[HSE06 hybrid DFT] Cd4SeTe3 (Pm), -0.5% biaxial strain in the (001) plane: calculated min. direct gap = 1.301 eV, energy difference ΔE with respect to the unstrained lattice = 0.337 meV per atom, average in-plane stress (σ_xx + σ_yy)/2 (tensile > 0) = -0.321 GPa
[HSE06 hybrid DFT] alpha-Ti (P63/mmc), -1.2% biaxial strain in the (10-10) plane (remark: without LO-TO splitting): ω_max(Γ) = 183 cm⁻¹
[DFT-LDA] HgAsOSe (C2): m_e* = 0.66 m_e
[MS2] cubic Ge3Pb5 (P-43m, #215): mean density of states in a window of roughly ±0.2 eV centred on E_F = 0.210 states/eV per atom
[r2SCAN meta-GGA] cubic Pt4ZnGa3Ge4 (P-43m, #215): crystal density = 10.56 g/cc, average nearest-neighbor distance = 2.574 Å, unit-cell parameter a = 5.959 Å, Zn-site bond length averaged over the 4 nearest neighbours = 2.599 Å
[evGW@r²SCAN] tetragonal VF5 (P4/n, #85): calculated min. direct gap = 9.827 eV
[r²SCAN-L] rhombohedral Ba2LaTaO6 (R-3, #148), +0.8% uniaxial strain along [1-100] (remark: doubtful: the cells may differ in a second way, such as a distortion that only some of them made, so their differences needn't come from the stated change): applied uniaxial stress (σ > 0 for tension) = 0.645 GPa
[LDA (VWN)] CdFe2SiP (I4mm): calculated energy band gap = 0.00 eV